Computed values

CoNi2Cu (Cmmm) by GGA-PBE → average volume per atom 11 Å3/atom
AlInSb2 (P3m1, No. 156) by MACE-MPA-0 (machine-learned potential) → average volume per atom 31 Å3/atom